When a copper adatom on rhodium (111) is calculated with transition-state theory on PBEsol (remark: the same calculation in r2SCAN+rVV10 missed its lab check on barriers), the rate constant k_hop(25 °C) per path, easiest direction is 1.8e+10 s⁻¹ and the rate constant k_hop(100 °C) per path, easiest direction is 4.6e+10 s⁻¹.